{"formula": "Pd6Cu2Zn", "sg": "Fmmm", "xc": "HSE06", "calculated energy band gap [eV]": 0.00}
{"formula": "Bi2Sn3Sb6", "sg": "R3m", "xc": "vdW-DF3-opt1", "near-Fermi-level density of states (DOS, window half-width ≈ 0.4 eV) [states/eV per atom]": 0.396}